DFT results

GeSe₃Sn₂ (C2/m, no. 12), C2/m ordering
functional: PBEsol
enthalpy of formation: -0.37 eV/atom

AlAsO₄ (Cmcm, no. 63)
functional: r2SCAN
enthalpy of formation: -2.18 eV/atom
experiment: AlAsO4 (P3121): formation enthalpy = -1431.1 kJ/mol (298.15 K)

SrBaHf2O6 (P4/mmm)
functional: r2SCAN
enthalpy of formation: -3.74 eV/atom

Mg2CuHg3O6 (C2/m)
functional: HSE06
remark: doubtful: it includes the strain energy of another functional's geometry
enthalpy of formation: -1.11 eV/atom

B₄Ga₂N₅P (P3m1, no. 156)
functional: RPA@r2SCAN
enthalpy of formation: 0.12 eV/atom

ordered Zr₀.₅Ti₂.₅O₄ (Cmmm, no. 65)
functional: PBEsol
enthalpy of formation: -2.93 eV/atom

CdSe₃Sn₂ (I4/mmm, no. 139)
functional: vdW-DF2
remark: doubtful: it includes the strain energy of another functional's geometry
enthalpy of formation: -0.40 eV/atom

Sr2HfZrF12 (C222)
functional: HSE06
enthalpy of formation: -4.05 eV/atom